First-principles data

At the transition-state theory on rev-vdW-DF2//r2SCAN+rVV10 level, (cyclopentadienyl)tris(dimethylamido)hafnium adsorbed on a full inhibitor layer of trimethoxy(propyl)silane (bound by Si(nPr)(OMe)3 + H* → SiC5H13O2* + CH4O; 2.8 per nm²) on amorphous SiO2 with 4.1 OH per nm² (1.45 nm² cell, gas at 10 Pa) (remark: not checked against measurements; one patch of a glass that a learned potential made; the slab has a lower form; with estimated vibrations) shows a log10(equilibrium coverage) of the molecularly adsorbed species at 250 °C, as a fraction of sites and with reactions neglected of -10.0.